First-principles data

1. SiO2 (amorphous, Si:OH = 6:1, model formula Si36O75H6), reaction Si-OH + NH3 → Si-NH2 + H2O of one molecule with one Si-OH bond, one typical bond, r(Si–O) = 1.61 Å, CN(attacked Si) = 4 O, CN(leaving O) = 1 H + 1 Si, θ at O = 125° relative to the bond: r2SCAN+rVV10 (remark: this method missed its lab check on reaction energies; the glass is a bond-switching model) reaction energy (from the free gas and the empty glass, with the by-product removed to the gas, negative if favourable) 0.51 eV
2. NH3 on Al/Ir-terminated IrAl(110): detailed balance with unit sticking on optB88-vdW//rev-vdW-DF2 (remark: the same calculation in rev-vdW-DF2 missed its lab check on binding energies) log10 of the desorption rate constant in s⁻¹ (200 °C) 7.1, log10 of the desorption rate constant in s⁻¹ (300 °C) 8.5, log10 of the desorption rate constant in s⁻¹ (400 °C) 9.4
3. decomposition of surface-bound SiHCl to surface-bound SiCl and hydrogen adatom on Ir(111): rev-vdW-DF2 (remark: this method missed its lab check; the saddle is mainly another motion than the bond's breaking) activation barrier from the adsorbed reactant 0.20 eV
4. clean TiN(100), acetone adsorbed, slab cell with a surface area of 1.16 nm²: optB88-vdW//r2SCAN+rVV10 (remark: not checked against measurements) molecular adsorption energy (negative if bound) -1.15 eV
5. Cl-loss channel forming RuOCl3⁻ in DEA to gaseous RuOCl4: B2GP-PLYP-D3(BJ)//ωB97X-D3(BJ) (remark: not checked against measurements) thermochemical threshold energy at 0 K -1.82 eV
6. the gas-phase dissociative ionization e⁻ + Zn(iPr)2 → Zn(iPr) + iPr⁺ + 2 e⁻: CCSD(T)//ωB97X-D3(BJ) (remark: not checked against measurements) thermochemical threshold energy at 0 K 10.11 eV
7. densified SiO2 glass, one triplet O2 molecule, in the ring of 9 Si and 9 O atoms forming one cell's bottleneck, centred 2.08 Å from the nearest atom of the undisturbed network, closest approach 2.34 Å (O to O): transition-state theory on r2SCAN+rVV10 (remark: not checked against measurements; the glass is a bond-switching model; the search can miss sites where the gas takes an electron or reacts; a lower path may be missing; uncertain by an order of magnitude or more; a real film may be far more permeable) log10 of the permeability in mol/(m s Pa) (that cell's, dilute gas, 25 °C) -42.0, log10 of the permeability in mol/(m s Pa) (that cell's, dilute gas, 200 °C) -32.3, log10 of the permeability in mol/(m s Pa) (that cell's, dilute gas, 400 °C) -27.3, log10 of the permeability in mol/(m s Pa) (that cell's, dilute gas, 900 °C) -22.2
8. the reaction BF* → B* + F* on Rh(111): r2SCAN+rVV10//rev-vdW-DF2 (remark: not checked against measurements; the slab's lower magnetic state isn't used) reaction energy (each species adsorbed separately) 1.85 eV